formula & space group & system & functional & quadrupole coupling eQVzz/h of ²⁵Mg [MHz] & net spin on the atom (in its Voronoi cell) [electrons] \\
\hline
MgO & Fm-3m & Hg on Mg's site, charge -1, spin 1/2, about Oh symmetry, nucleus: Mg with 6 O at 2.08 to 2.10 Å, 5.95 Å from the atom with the most spin, mean of 12 alike & r2SCAN on HSE06 geometries & -0.82 & 0.001 \\